DFT results

1. WTa3Se2Te6 (P3m1, No. 156): rVV10 calculated band gap 0.00 eV
2. ordered RuBr1.5I1.5 (Amm2, No. 38), +1.6% biaxial strain in the (100) plane: PBE+D3(BJ) calculated band gap 0.00 eV
3. ordered Mg0.25Cd0.75O (P3m1, No. 156): DFT-PBEsol calculated band gap 0.00 eV
4. lithium iodide (Fm-3m, No. 225), -1% biaxial strain in the (001) plane: GW (G₀W₀@PBE) calculated band gap 5.92 eV; vs expt.: unstrained LiI (Fm-3m): band gap = 5.9 eV
5. germania (C222_1, No. 20): LAK calculated band gap 3.94 eV; vs expt.: GeO2 (rutile, P42/mnm): band gap = 4.68 eV
6. copper zinc zirconium sulfide (Cu2ZnZrS4) (I-4, No. 82): DFT-HSE06 calculated band gap 2.15 eV
7. RbNaMgF4 (P4/mmm): HSE06@PBE calculated band gap 7.21 eV
8. phosphorus pentachloride (P2_1/c, No. 14): DFT-HSE06 calculated band gap 3.82 eV
9. calcium strontium tin oxide (CaSrSn2O6) (P4/mmm, No. 123): RPBE calculated band gap 1.45 eV
10. boron phosphide (P6_3/mmc, No. 194), -1% uniaxial strain along [1-100]: GFN1-xTB (tight binding) calculated band gap 0.24 eV; vs expt.: unstrained BP (phase not stated): band gap = 2.1 eV (indirect, approximate)
11. In3Se2S, 2D form, +1% biaxial strain in its plane: DFT-PBEsol calculated band gap 1.53 eV
12. tin magnesium oxide (SnMgO2) (P4mm, No. 99): DFT (LDA) calculated band gap 1.35 eV